Calculated properties

## reaction IrH(PF3)4(g) + SiCl4(g) + 3/2 H2(g) → IrSi(s) + 4 PF3(g) + 4 HCl(g)
rev-vdW-DF2 results
remark: this method missed its lab check, putting depositions too far uphill
reaction energy without zero-point or thermal corrections: 3.63 eV
free energy of reaction, ΔG$_r$, at 200 °C and a partial pressure of 1 bar for each gas: -0.06 eV
free energy of reaction, ΔG$_r$, at 300 °C and a partial pressure of 1 bar for each gas: -0.77 eV
free energy of reaction, ΔG$_r$, at 400 °C and a partial pressure of 1 bar for each gas: -1.47 eV

## amorphous In-Zn mixed oxide with a molar In-to-Zn ratio of 1:5, Zn atom (bonded to 4 O; 3.44 Å from the defect) at interstitial H (charge -1; as H on metal; nearest metals Zn at 1.6 Å, Zn at 1.7 Å, Zn at 2.7 Å, Zn at 2.7 Å and Zn at 2.8 Å)
LAK on r²SCAN geometries results
remark: such values missed their lab check; a learned potential made the glass; usually not the lowest form at this charge
zinc-67 quadrupolar coupling C_Q: 26.9 MHz

## α-cristobalite SiO$_2$(101) slab with single (Q3) silanols at a coverage of 4.9 nm⁻², C atom (in C13H17HfO4; bonded to H, 2 C and Hf; C-C 1.41 to 1.42 Å, C-Hf 2.53 Å; one of 4 alike) of the adsorbed product of the step O-Hf(MeCp)2(OMe)* + O3 → O-Hf(MeCp)(OMe)(MeCpO3)* (earlier: Hf(MeCp)2Me(OMe) binds at O-H and loses Me as CH4), adsorbate coverage of 0.61 per nm²
PBEsol ΔSCF on r²SCAN+rVV10 geometries results
remark: its lab check passed, but had no case like this; the product may have lower forms
C 1s XPS peak position on a binding-energy scale zeroed at the adsorbate-free surface's vacuum level and calibrated with one measured line: 290.34 eV

## the aqueous cleavage of the Ga-O bond of Ga(OH)2(H2O)-OSn(OH)3 (a cluster model of an oxide of In, Ga, Zn or Sn, such as IGZO or ITO) by H3PO4, 3 further explicit waters, etchant at 1 mol/L, a path on which the metal first binds the new group
r²SCAN-D4/SMD//B3LYP-D4 results
remark: this method missed its lab check; rough, as its top isn't a saddle; the metal has fewer neighbors than in many solids, so may react far more easily than its film; the metal may hold too few waters; ωB97M-V's barriers on metals are below measured ones; forms with a further bridge, which can be much lower, were left out
free energy of activation ΔG$_{act}$ (25 °C, max. rise from reactants or any prior minimum): 40.7 kJ mol⁻¹
log10(k$_{Eyring}$/s⁻¹) per bond at 25 °C with 1 mol/L etchant: 5.7

## wurtzite AlN alloyed with Sc at 16.7% of the cation sites, no applied stress, one SQS realization with cell contents Al$_{40}$Sc$_8$N$_{48}$
LDA results
low-frequency dielectric constant for E ⊥ c, clamped cell: 8.95
static relative permittivity ε$_r$ along c at constant strain: 11.41

## ZrO2 (Pca21), Pt on Zr's site
HSE06 results
remark: spin-orbit coupling matters here, and is left out; less sure for a partly filled d or f shell; the host's gap may be too narrow
E(+/0) - E$_{VBM}$: 1.11 eV
E$_{CBM}$ - E(+/0): 4.41 eV
E(0/2-) - E$_{VBM}$: 2.91 eV
E$_{CBM}$ - E(0/2-): 2.61 eV
E(2-/4-) - E$_{VBM}$: 4.03 eV
E$_{CBM}$ - E(2-/4-): 1.50 eV

## gas-phase dissociative electron attachment e⁻ + Mo(EtCp)H2 → Mo(EtCp)H + H⁻
r²SCAN-D4//ωB97X-D3(BJ) results
remark: not checked against measurements; a ground state's spin is unsure
0 K thermochemical threshold energy: 2.17 eV

## MgCp2 adsorbed on bare rutile TiO2(110), coverage 0.87 per nm², intact
RPBE-D3//r²SCAN+rVV10 results
remark: not checked against measurements; partly dissociated, with a bond stretched by over 18%; depends on the slab's thickness
electronic adsorption energy ΔE$_{ads}$, exothermic negative: -1.61 eV

## the reaction C2H2* + O* → CHC* + OH* on Ru(0001)
optB88-vdW//rev-vdW-DF2 results
remark: not checked against measurements
reaction energy E$_{rxn}$, non-interacting separate adsorbates: 0.68 eV

## dipolar dissociation (DD) channel e⁻ + MoClBr$_3$ → Cl⁻ + [MoBr$_3$]⁺ + e⁻ (gas phase)
CCSD(T)//ωB97X-D3(BJ) results
remark: not checked against measurements; some of this molecule's thresholds have a large triples correction
0 K thermochemical threshold energy: 8.52 eV

## a-Al$_2$O$_3$ with an OH site density of 7.2 sites/nm², reaction [C5H7O2]* + Mo(NtBu)2(NMe2)2 → NMe2* + [C5H7O2]Mo(NtBu)2(NMe2) (Mo(NtBu)2(NMe2)2 = bis(tert-butylimido)bis(dimethylamido)molybdenum) at a full inhibitor layer of acetylacetone (enol) (bound by Hacac + OH* → C5H7O2* + H2O; 3.6 per nm²), 1.11 nm² periodic slab, gas held at 10 Pa
transition-state theory on r²SCAN+rVV10 results
remark: not checked against measurements; a lower path may exist; crowded by its periodic images; from a constrained structure, not a true saddle; one patch of a glass that a learned potential made; the final products' energy is unknown; the slab has a lower form; with estimated vibrations
log10(net TOF / s⁻¹) at 150 °C, without competing reactions: -69.8
log10(net TOF / s⁻¹) at 250 °C, without competing reactions: -57.6
log10(net TOF / s⁻¹) at 350 °C, without competing reactions: -49.2

## Mo$_2$N (I4$_1$/amd), free-standing 0.57 nm diameter [100] nanowire, modeled as a periodic Mo$_6$N$_3$ cell of 9 atoms
r2SCAN results
remark: partly reconstructed from the ideal cut; magnetic here, unlike the bulk, perhaps spuriously
maximum magnetic moment per atomic site: 0.30 Bohr magnetons
minimum local magnetic moment (negative if antiparallel to the largest): -0.11 Bohr magnetons
sum of local magnetic moments per 9-atom cell: 0.54 Bohr magnetons

## the reaction MoCl4(g) + 2 CH3CH2OH(g) → Mo(s) + 2 CH3CHO(g) + 4 HCl(g)
CCSD(T) with measured sublimation enthalpies results
ΔH$_{rxn}$(298 K): 0.85 eV

## interstitial O in amorphous InGaZnO4 (cooled at 3 K/ps), charge 0, as a peroxide ion, with O bonded to Zn at 2.05 Å, In at 2.24 Å, In at 2.26 Å, and O bonded to In at 2.13 Å, In at 2.17 Å
r2SCAN results
remark: a learned potential made the glass
bond length d(O-O): 1.465 Å
highest harmonic wavenumber of the defect with the host atoms frozen: 927 cm⁻¹
average net Bader charge on that O: -0.71 e

## gaseous acac⁺, singlet, rearranged, cation of: the neutral radical of the acetylacetonato ligand
ωB97X-D3(BJ) results
lowest net atomic charge on O from Hirshfeld population analysis: -0.19 e
highest Hirshfeld charge on any O atom: 0.03 e

## ZrO$_2$:Ti (Pca2₁, Ti on 18.8% of cation sites), unstressed, one Zr$_{26}$Ti$_6$O$_{64}$ special quasi-random structure, single-domain, long axis labelled 1, positive 3 along the polarization relative to the fluorite parent phase
PBEsol results
remark: not checked against measurements; uncertain, as one strain is very soft; functionals disagree widely
piezoelectric charge constant d33: -6.1 pm/V

## unsupported 6-cation-layer HfO$_2$ (110) slab cleaved from the tetragonal P42/nmc phase, symmetry-constrained bare 1×2 slab, indexed to a 3.6 × 3.6 × 5.2 Å cell
r²SCAN+rVV10 results
remark: not checked against measurements; keeps its phase only while its symmetry is held
average Bader charge per cation in cation layer 1 from each surface, both sides averaged: 2.58 e
average Bader charge per cation in cation layer 2 from each surface, both sides averaged: 2.65 e
average Bader charge per cation in cation layer 3 from each surface, both sides averaged: 2.67 e

## gas-phase reaction Li(NMe2) → LiH + MeN=CH2
transition-state theory on PBE0-D3(BJ) results
remark: not checked against measurements; the saddle lies below the separated products
base-10 logarithm of the high-pressure limiting rate constant (in s⁻¹) at 200 °C: 0.1
base-10 logarithm of the high-pressure limiting rate constant (in s⁻¹) at 300 °C: 3.1
base-10 logarithm of the high-pressure limiting rate constant (in s⁻¹) at 400 °C: 5.2

## one Cr atom on a free-standing trigonal-prismatic (1H) WS$_2$ monolayer missing two adjacent S atoms from its upper face, adsorption from the upper side, 79 sheet atoms per supercell
r²SCAN+rVV10 results
top filled electronic level, measured from the vacuum level on the side where the atom sits: -5.13 eV
ε$_{LUMO}$ relative to E$_{vac}$ on the atom's side: -4.52 eV

## oxygen atom at a regular site near the amorphous Al$_2$O$_3$/amorphous In$_3$GaZn$_2$O$_8$ interface, 2.3 Å into the amorphous In3GaZn2O8 from interface 1, total charge +1, reaction: O-H → H on another O, sought towards the channel's middle
HSE06 + transition-state theory with a kT/h prefactor results
remark: one path at one site in one model; an end point may not be fully relaxed; not checked against measurements
zero-point-corrected log10 of the reverse reaction rate in s⁻¹ at 125 °C: 1.8
zero-point-corrected log10 of the reverse reaction rate in s⁻¹ at 400 °C: 6.6

## the aqueous cleavage of the As-O bond of As(OH)2-OAs(OH)2 (a cluster model of the native oxide of a III-V compound of As) by HF with H3O⁺, 3 further explicit waters, etchant at 1 mol/L, its parts already together, direct path with no adduct
ωB97M-V/SMD//B3LYP-D4 results
remark: this method missed its lab check
G(reactant complex) − G(separated reactants) at 25 °C: 16.6 kJ mol⁻¹
Gibbs free energy of the transition state (As–F formation, As–O cleavage, 2 H transfers) relative to the separated reactants at 25 °C: 51.2 kJ mol⁻¹
G$_{rel}$ of the product complex (25 °C, reference: infinitely separated reactants): -1.6 kJ mol⁻¹

## gaseous ZrMeCl2⁻, singlet, anion of: dichloro(methyl)zirconium
ωB97X-D3(BJ) results
remark: a ground state's spin is unsure
Zr Hirshfeld charge: 0.04 e
Hirshfeld charge on the CH₃ ligand: -0.34 e
Hirshfeld charge on each Cl atom: -0.35 e

## amorphous oxide with a metal composition of In:Ga:Zn = 2:1:2, In atom (bonded to 5 O; to 6 O without the defect; 3.20 Å from the defect) at an O vacancy holding one H (charge -1; as H on metal; the missing O was bonded to 2 Ga and 1 Zn; nearest metals Zn at 1.7 Å, Ga at 1.8 Å, Ga at 2.6 Å, Zn at 2.9 Å and In at 3.2 Å)
LAK on r²SCAN geometries results
remark: such values missed their lab check, which had only other elements; a learned potential made the glass; it may ionize in a larger cell; metals trap two of the electrons, and in HSE06 such forms are almost never as stable as charge +1; includes a lasting rearrangement of the glass
C_Q (e²qQ/h) of ¹¹⁵In: 202 MHz

## amorphous In-Ga mixed oxide with a molar In-to-Ga ratio of 2:1, Ga atom (bonded to 4 O; to 5 O without the defect; 2.49 Å from the defect) at an O vacancy (charge 0; the missing O was bonded to 1 In and 2 Ga; nearest metals In at 1.7 Å, Ga at 1.8 Å, Ga at 2.5 Å, Ga at 3.3 Å and In at 3.4 Å)
HSE06 on r²SCAN geometries results
remark: such values missed their lab check; a learned potential made the glass; includes a lasting rearrangement of the glass
quadrupole interaction constant C_Q of the ⁷¹Ga nucleus: 22.1 MHz

## RuAl (Pm$\bar{3}$m), under [100] uniaxial compressive stress
RPBE results
compressive Cauchy stress at a compressive strain of 12%: 41.2 GPa
compressive Cauchy stress at a compressive strain of 14%: 51.3 GPa
compressive Cauchy stress at a compressive strain of 16%: 61.4 GPa

## ZrBr (R$\bar{3}$m), r²SCAN geometry
PBEsol results
remark: without dispersion, so weakly bound layers or chains may lie too far apart; its Fermi surface is small, so slight doping could change this greatly; it has a gap, or nearly one, in some functional, so may be no metal
(ρ₀λ)_a, constant mean free path: 137 ×10⁻¹⁶ Ω m²
ρ₀λ product along c (constant mean free path approximation): 11100 ×10⁻¹⁶ Ω m²
constant-mean-free-path ρλ (harmonic mean over the three principal axes): 205 ×10⁻¹⁶ Ω m²

## beta-Ga2O3 (C2/m), N on O's site next to a vacancy of O, charge +1, on the Ga site with 4 O at 1.84 to 1.87 Å, the O site with 4 Ga at 1.87 to 2.08 Å and the O site with 4 Ga at 1.87 to 2.08 Å
r2SCAN results
remark: such values missed their lab check, which had only other elements
initial-state shift in Ga 2p core-electron binding energy (ΔCEBE) from its perfect-crystal value, for a single atom 2.2 Å from the defect center: 0.71 eV
initial-state shift in Ga 2p core-electron binding energy (ΔCEBE) from its perfect-crystal value, for a single atom 2.5 Å from the defect center: 0.36 eV
initial-state shift in Ga 2p core-electron binding energy (ΔCEBE) from its perfect-crystal value, for a single atom 2.6 Å from the defect center: 0.36 eV
initial-state shift in Ga 2p core-electron binding energy (ΔCEBE) from its perfect-crystal value, for a single atom 3.1 Å from the defect center: 0.68 eV
initial-state shift in Ga 2p core-electron binding energy (ΔCEBE) from its perfect-crystal value, for a single atom 3.5 Å from the defect center: -0.05 eV
initial-state shift in Ga 2p core-electron binding energy (ΔCEBE) from its perfect-crystal value, for a single atom 4.7 Å from the defect center: 0.00 eV

## gaseous SiMe3(NHSiMe3), name: hexamethyldisilazane (HMDS)
ωB97M-V without VV10//ωB97X-D3(BJ) results
remark: not checked against measurements
α$_{iso}$ (static, electronic): 19.7 Å3

## the aqueous equilibrium [Si(C6H4O2)2(OH)2]²⁻ + C6H6O2 ⇌ [Si(C6H4O2)3]²⁻ + 2 H2O, ligand, in any protonation state: catecholate
ωB97M-V/SMD//B3LYP-D4 with no outer waters results
remark: not checked against measurements, and ωB97M-V/SMD's mean absolute error on binding constants is 8.1 log units
base-10 logarithm of the equilibrium constant at 25 °C: 9.1
ΔG°_rxn(25 °C): -51.7 kJ mol⁻¹

## interstitial O in amorphous Ga-Zn oxide (Ga:Zn = 1:5), at a site where it rests at charge 0 as a peroxide ion, with O bonded to Zn at 1.94 Å, Zn at 2.00 Å, and O bonded to Zn at 1.96 Å, Zn at 1.97 Å, Fermi level at the conduction band minimum, against ½O2
HSE06 results
remark: a learned potential made the glass; not checked against measurements, and a related check on crystals missed; a single hole may be bound too weakly; one site in one model
energy required to form the defect in charge state -1: -0.10 eV

## InAl$_7$N$_8$ (Cm), substitutional Co on the Al site, ordered-alloy cell, site 4b, N coordination number 4, mean interatomic distance to these N atoms 1.89 Å
r2SCAN results
remark: this charge state isn't settled
Bader charge on Co for defect charge state q = +1: 1.45 e

## orthorhombic (Pca2_1) Hf$_{0.5}$Zr$_{0.5}$O$_2$(001) ferroelectric capacitor with W(110) electrodes at zero bias, 8 cation planes thick, ordered alloy, bcc W strained to fit the film, abrupt single-domain model, polarization counted from cubic fluorite, with Ta in place of all the outermost cations and 1/2 O added for each outermost cation at its top interface, at the bottom electrode
TASK on r²SCAN+rVV10 geometries results
remark: the same calculation in r2SCAN+rVV10 missed its lab check; includes any change in the interface's bonding
switching-induced shift of the electron injection barrier (P away from minus toward the electrode): -0.49 eV